DFT results

Crystal & Space group & Functional & Result \\
\hline
Mg$_{3}$Tm & Pm$\bar{3}$m & CHGNet 0.3.0 (machine-learned potential) & shear modulus (Hill average) 12.30 GPa; Young's modulus (Hill average) 33.36 GPa; elastic constant C11 45.83 GPa; elastic constant C12 34.93 GPa; elastic constant C44 21.03 GPa; Poisson's ratio (Hill average) 0.356 \\
NaCs$_{3}$BrICl$_{2}$ & P4/mmm & HSE06@PBE & calculated smallest direct gap 4.550 eV \\